Simulation summary

r2SCAN+U+rVV10 predicts that β-V2O5 [P21/m] has an exfoliation energy of 24.4 meV/Å².